First-principles data

- wurtzite AlN (space group P6₃mc), Si dopant on an Al site next to an Al vacancy defect, charge -1, spin 1/2, about C1 symmetry, nucleus: N with 3 Al at 1.87 to 1.88 Å, with the most spin: r2SCAN on HSE06 geometries quadrupole coupling eQVzz/h of ¹⁴N 5.09 MHz, net spin on the atom (in its Voronoi cell) 0.770 electrons
- wurtzite GaN (space group P6₃mc), Mg dopant on a Ga site next to a Mn dopant on a Ga site, charge +1, spin 1, about Cs symmetry, nucleus: N with 1 Mn at 1.76 Å, 2 Ga at 2.02 Å and 1 Mg at 2.14 Å, 1.76 Å from the atom with the most spin: r2SCAN on HSE06 geometries (remark: the sign means little, as η is near 1) quadrupole coupling eQVzz/h of ¹⁴N 1.28 MHz
- cubic BN, Fe dopant on a B site, charge -1, spin 2, about D2d symmetry, nucleus: N with 3 B at 1.50 to 1.51 Å and 1 Fe at 1.84 Å, 1.84 Å from the atom with the most spin, mean of 4 alike: r2SCAN on HSE06 geometries quadrupole coupling eQVzz/h of ¹⁴N -2.34 MHz, net spin on the atom (in its Voronoi cell) 0.104 electrons